First-principles data

When AlB2-type VB2 in P6/mmm is calculated with r2SCAN, the density is 5.18 g/cm³, the energy above competing phases is -61 meV/atom, the cohesive energy is 6.46 eV/atom and the states at Fermi level is 0.39 per eV per atom. Measurements on it find a density of 5.05 g/cm³ and a cohesive energy of 438.2 kcal/mol, or 6.334 eV per atom (derived from the formation enthalpy).